Rb2CaBrClI2 (space group Immm) by PBEsol (remark: doubtful: the cell and its end members may not have kept one structure) => energy of mixing ΔE_mix (reference states: Rb2CaCl2I2 and Rb2CaBr2I2, both in space group I4/mmm) 0.805 meV/atom